{"compound": "monoclinic zirconia", "space_group": "P2₁/c", "system": "nearest-neighbor F(O)–Sr(Zr) pair, charge 0, spin 1/2, on the O site with 3 Zr at a mean 2.09 Å, about C1 symmetry, nucleus: Zr with 7 O at 1.99 to 2.37 Å, 2.12 Å from the atom with the most spin", "method": "HSE06", "remark": "this charge is never the stable one; the isotropic part is numerically unsure by about 3 MHz; the isotropic part lacks core polarization", "smallest-magnitude principal value of the ⁹¹Zr hyperfine tensor [MHz]": 12.1, "⁹¹Zr principal hyperfine coupling constant of intermediate magnitude [MHz]": 14.6, "A(⁹¹Zr) principal value (largest in magnitude) [MHz]": 16.2}